Simulation summary

When monoclinic Sn4In3Ag2 (space group No. 12) is calculated with r²SCAN, the volume-specific absorption cross-section σ_abs/V of a small sphere in H₂O (400–700 nm) is 8.1 μm²/μm³ and the volume-specific absorption cross-section σ_abs/V of a small sphere in H₂O (700–1350 nm) is 1.7 μm²/μm³.
When hexagonal RuSc6Te2 (space group No. 189) is calculated with r²SCAN, the volume-specific absorption cross-section σ_abs/V of a small sphere in H₂O (400–700 nm) is 17 μm²/μm³ and the volume-specific absorption cross-section σ_abs/V of a small sphere in H₂O (700–1350 nm) is 6.2 μm²/μm³.